DFT results

According to r2SCAN, an O atom (bonded to 2 In and 1 Zn; 3.64 Å from the defect) at interstitial H (charge +1; as a hydroxyl; nearest metals Zn at 2.4 Å, Zn at 2.6 Å, In at 2.7 Å, Ga at 3.0 Å and In at 3.0 Å) in amorphous InGaZnO4 (cooled at 270 K/ps) (remark: such values missed their lab check; a learned potential made the glass; includes a lasting rearrangement of the glass) has an oxygen-17 quadrupolar coupling C_Q of 5.64 MHz and an EFG asymmetry parameter η of 0.64.